When LaLuScCd3 (I4/mmm) (on the lattice of LaLuScAg3) is calculated with hybrid DFT (HSE06), the computed bandgap is 0.00 eV. We ran DFT (LDA) on AlIn5N6 (R3, #146) and found that its computed bandgap is 0.36 eV.